We ran GGA-PBE on Ti$_2$SrBaO$_6$ (space group #225) (remark: doubtful: the cell and its end members may not have kept one structure) and found that its energy relative to the composition-weighted average of SrTiO$_3$ and BaTiO$_3$ in their I4/mcm forms is 7.655 meV/atom.